First-principles data

Within rev-vdW-DF2 on r²SCAN+rVV10 geometries, the reaction B-O + CH3OH → B-OCH3 + H-O of one molecule with one B-O bond in borophosphosilicate glass with three B and two P to 14 Si (modelled as Si28B6P4O75) (at one 1.38 Å bond picked for a low transition state, with the attacked B bonded to 3 O, and the leaving O to 1 B and 1 Si at an angle of 127° to the bond) (remark: barely checked against measurements; the glass is a bond-switching model; probably about 0.2 eV too low, to judge by coupled cluster on molecules) is found to have a transition-state energy relative to the gas-phase molecule and pristine glass of 0.31 eV and an activation energy relative to the molecule's lowest-energy state next to the bond of 0.91 eV. Within optB88-vdW//rev-vdW-DF2, fluorine transfer from adsorbed SiH2F to the Si-terminated HfSi(210) surface (b < c < a setting) to form adsorbed SiH2 (remark: not checked against measurements) is found to have a reaction energy relative to isolated adsorbed species, without coadsorbate interactions of -0.48 eV. An In atom (bonded to 5 O; 3.09 Å from the defect) at interstitial H (charge -1; as H on metal; nearest metals In at 1.9 Å, In at 2.2 Å, Ga at 2.9 Å, Zn at 2.9 Å and In at 3.1 Å) in amorphous In-Ga-Zn-O (In:Ga:Zn = 10:1:1) was studied in DFT-r2SCAN (remark: such values missed their lab check, which had only other elements; a learned potential made the glass; usually not the lowest form at this charge), where its quadrupole coupling constant C_Q of ¹¹⁵In equals 232 MHz and its asymmetry parameter η of the electric field gradient tensor equals 0.72. Within rev-vdW-DF2, an ordered monolayer of the phosphonic acid C12H27O3P (R-PO(OH)2 → RPO3H* + ½ H2, R = dodecyl) on bare Ti(0001) substrate (4.49 molecules/nm², 1 per cell) (remark: this kind of calculation missed its lab check; r2SCAN+rVV10's magnetism here may be an artefact; such changes were mostly too negative; without spin, though the layer may be magnetic) is found to have a coating-induced work function change of -2.15 eV.